{"compound": "amorphous InGaZnO4 quenched at 3 K/ps", "system": "Zn atom (neighbours O at 1.91, 2.00 and 2.03 Å; nearest metal Zn at 2.90 Å; 2.0 Å from the defect) at an O vacancy (charge +1; the missing O was bonded to 2 Ga and 2 Zn; nearest metals Ga at 1.8 Å, Zn at 2.0 Å, Zn at 2.3 Å, Ga at 2.4 Å and Ga at 3.6 Å)", "method": "DFT (r2SCAN)", "remark": "not checked against measurements; a learned potential made the glass; the isotropic part lacks core polarization; this form is never the stable one in HSE06", "⁶⁷Zn isotropic hf coupling [MHz]": 77.8, "smallest-magnitude principal value of the ⁶⁷Zn hyperfine tensor [MHz]": 68.7, "principal value of A(⁶⁷Zn) with the second-largest magnitude [MHz]": 73.6, "⁶⁷Zn hyperfine principal value (largest in magnitude) [MHz]": 91.1}
{"compound": "amorphous oxide with a metal composition of In:Ga:Zn = 1:3:6", "system": "Zn atom (neighbours O at 1.87, 2.00, 2.12, 2.18 and 2.33 Å; nearest metal Zn at 2.88 Å; 2.84 Å from the defect) at interstitial H (charge 0; as H on metal; nearest metals Zn at 1.7 Å, Zn at 1.7 Å, Ga at 2.8 Å, Zn at 2.8 Å and Zn at 3.1 Å)", "method": "DFT (r2SCAN)", "remark": "a learned potential made the glass; the structure isn't a minimum in HSE06; the isotropic part lacks core polarization; this form is never the stable one in HSE06", "⁶⁷Zn isotropic hf coupling [MHz]": -5.6, "smallest-magnitude principal value of the ⁶⁷Zn hyperfine tensor [MHz]": -4.9, "principal value of A(⁶⁷Zn) with the second-largest magnitude [MHz]": -5.7, "⁶⁷Zn hyperfine principal value (largest in magnitude) [MHz]": -6.2}
{"compound": "amorphous Ga-Zn oxide (Ga:Zn = 1:2)", "system": "Zn atom (neighbours O at 1.90, 1.95 and 1.99 Å; nearest metal Zn at 2.67 Å; 1.75 Å from the defect) with the most spin in its sphere at an O vacancy (charge +1; the missing O was bonded to 4 Zn; nearest metals Zn at 1.7 Å, Zn at 1.7 Å, Zn at 2.2 Å, Zn at 3.2 Å and Zn at 3.3 Å)", "method": "LAK on r2SCAN geometries", "remark": "not checked against measurements; a learned potential made the glass; the structure isn't a minimum in HSE06; the isotropic part lacks core polarization; this form is never the stable one in HSE06", "⁶⁷Zn isotropic hf coupling [MHz]": 290, "smallest-magnitude principal value of the ⁶⁷Zn hyperfine tensor [MHz]": 276, "principal value of A(⁶⁷Zn) with the second-largest magnitude [MHz]": 279, "⁶⁷Zn hyperfine principal value (largest in magnitude) [MHz]": 316}
{"compound": "gallium zinc oxide (amorphous, 1 Ga per 5 Zn)", "system": "Zn atom (neighbours O at 1.97, 1.97 and 2.27 Å; nearest metal Zn at 2.62 Å; 1.92 Å from the defect) with the most spin in its sphere at an O vacancy holding one H (charge 0; as H on metal; the missing O was bonded to 4 Zn; nearest metals Zn at 1.9 Å, Zn at 1.9 Å, Zn at 1.9 Å, Zn at 2.7 Å and Zn at 2.9 Å)", "method": "DFT (r2SCAN)", "remark": "not checked against measurements; a learned potential made the glass; it may ionize in a larger cell; the isotropic part lacks core polarization; this form is never the stable one in HSE06", "⁶⁷Zn isotropic hf coupling [MHz]": 372, "smallest-magnitude principal value of the ⁶⁷Zn hyperfine tensor [MHz]": 361, "principal value of A(⁶⁷Zn) with the second-largest magnitude [MHz]": 365, "⁶⁷Zn hyperfine principal value (largest in magnitude) [MHz]": 391}
{"compound": "gallium zinc oxide (amorphous, 1 Ga per 1 Zn)", "system": "Zn atom (neighbours O at 1.94 and 2.05 Å; H at 1.63 Å; nearest metal Ga at 2.54 Å; 1.63 Å from the defect) at an O vacancy holding one H (charge 0; as H on metal; the missing O was bonded to 1 Ga and 3 Zn; nearest metals Zn at 1.7 Å, Zn at 2.0 Å, Ga at 2.2 Å, Zn at 2.7 Å and Ga at 3.3 Å)", "method": "HSE06 on r2SCAN geometries", "remark": "not checked against measurements; a learned potential made the glass; the isotropic part lacks core polarization; this form is never the stable one in HSE06", "⁶⁷Zn isotropic hf coupling [MHz]": 165, "smallest-magnitude principal value of the ⁶⁷Zn hyperfine tensor [MHz]": 152, "principal value of A(⁶⁷Zn) with the second-largest magnitude [MHz]": 154, "⁶⁷Zn hyperfine principal value (largest in magnitude) [MHz]": 190}
{"compound": "amorphous oxide with a metal composition of In:Ga:Zn = 1:1:4", "system": "Zn atom (neighbours O at 1.96, 2.00 and 2.07 Å; nearest metal Zn at 2.71 Å; 1.64 Å from the defect) with the most spin in its sphere at an O vacancy (charge +1; the missing O was bonded to 1 In and 2 Zn; nearest metals Zn at 1.6 Å, Zn at 1.7 Å, Zn at 2.7 Å, In at 3.0 Å and In at 3.1 Å)", "method": "HSE06 on r2SCAN geometries", "remark": "not checked against measurements; a learned potential made the glass; it may ionize in a larger cell; the isotropic part lacks core polarization; this form is never the stable one in HSE06", "⁶⁷Zn isotropic hf coupling [MHz]": 363, "smallest-magnitude principal value of the ⁶⁷Zn hyperfine tensor [MHz]": 351, "principal value of A(⁶⁷Zn) with the second-largest magnitude [MHz]": 353, "⁶⁷Zn hyperfine principal value (largest in magnitude) [MHz]": 384}
{"compound": "amorphous oxide with a metal composition of In:Ga:Zn = 1:2:1", "system": "Zn atom (neighbours O at 1.93, 1.97, 2.06 and 2.19 Å; H at 1.72 Å; nearest metal Ga at 2.93 Å; 1.72 Å from the defect) at interstitial H (charge 0; as H on metal; nearest metals Zn at 1.7 Å, Ga at 2.3 Å, Ga at 2.6 Å, Ga at 2.9 Å and Ga at 3.0 Å)", "method": "HSE06 on r2SCAN geometries", "remark": "a learned potential made the glass; the isotropic part lacks core polarization; this form is never the stable one in HSE06", "⁶⁷Zn isotropic hf coupling [MHz]": -35.5, "smallest-magnitude principal value of the ⁶⁷Zn hyperfine tensor [MHz]": -15.2, "principal value of A(⁶⁷Zn) with the second-largest magnitude [MHz]": -40.5, "⁶⁷Zn hyperfine principal value (largest in magnitude) [MHz]": -50.7}
{"compound": "amorphous In-Ga-Zn oxide (In:Ga:Zn = 1:1:2)", "system": "Zn atom (neighbours O at 1.94, 1.97, 1.98 and 2.07 Å; nearest metal Zn at 2.77 Å; 4.98 Å from the defect) at an O vacancy (charge +1; the missing O was bonded to 1 Ga and 2 Zn; nearest metals Ga at 1.9 Å, Zn at 2.1 Å, Zn at 2.5 Å, Zn at 3.2 Å and Ga at 3.3 Å)", "method": "DFT (r2SCAN)", "remark": "not checked against measurements; a learned potential made the glass; the isotropic part lacks core polarization; this form is never the stable one in HSE06", "⁶⁷Zn isotropic hf coupling [MHz]": 8.7, "smallest-magnitude principal value of the ⁶⁷Zn hyperfine tensor [MHz]": 7.5, "principal value of A(⁶⁷Zn) with the second-largest magnitude [MHz]": 8.6, "⁶⁷Zn hyperfine principal value (largest in magnitude) [MHz]": 10.1}